Al(C<sub>2</sub>H<sub>5</sub>)F on the Al-terminated (110) surface of Al<sub>3</sub>Ta was studied in rev-vdW-DF2, where its d(Al–F) in the adsorbate equals 1.87 Å.

Within rev-vdW-DF2, Al(CH<sub>3</sub>)<sub>3</sub>F_ads on ruthenium (0001) (remark: a bond is so stretched that an adsorbate may be little more than its pieces; a pose with a barely broken bond is lower; some starts fell apart, so it may be short-lived) is found to have a d(Al–F) in the adsorbate of 1.76 Å.